Computed values

HgSn(BO₃)₂ [R-3] | r2SCANh | calculated smallest direct gap: 3.61 eV | calculated energy gap including spin-orbit interaction: 3.27 eV | volumetric mass density: 6.63 g cm⁻³ | formation energy ΔE_cp relative to the most competing phases: 8 meV per atom
MgTi₂N₃ [Immm] | r²SCAN | B_0: 250 GPa